DFT results

At the PBEsol level, a single W adatom on one pseudomorphic layer of Ru grown on Pt(111) (remark: the added element's arrangement is assumed) shows an energy cost of moving from the fcc to the hcp hollow of -0.128 eV.